Computed values

According to r²SCAN, Mg at the Σ5 (210)[001] symmetric tilt grain boundary in fcc Rh (1.24 solute atoms per nm²) (remark: this method missed its lab check) has a segregation energy at the most favorable segregation site, referenced to the lowest-energy bulk Rh site (negative means segregation is favorable) of -0.43 eV.